Simulation summary

monoclinic Al3N4Y (space group No. 8), aluminum-site potassium, ordered alloy, Wyckoff position 2a, coordinated by 4 N at an average distance of 1.95 Å / r2SCAN (remark: this charge state isn't settled) / shortest K–N separation, defect charge +4: 2.54 Å / off-centre displacement of the K atom at charge +4: 1.80 Å / shortest K–N separation, defect charge +3: 2.47 Å / off-centre displacement of the K atom at charge +3: 1.77 Å / shortest K–N separation, defect charge -1: 2.43 Å / off-centre displacement of the K atom at charge -1: 0.20 Å